{"formula": "uncovered monoclinic ZrO₂ (1̄11)", "case": "reaction Zr(tfac)4* + 4 H* (on O) → Zr vacancy holding 4 H + Zr(tfac)4(g) (tfac = trifluoroacetylacetonate) at a top Zr atom (originally bonded to 6 O), periodic surface cell, 1.33 nm² in area", "xc": "HSE06-D3(BJ)//r²SCAN+rVV10", "remark": "not checked against measurements; a state may be metastable; crowded by its periodic images", "desorption energy of the etch product [eV]": 4.60}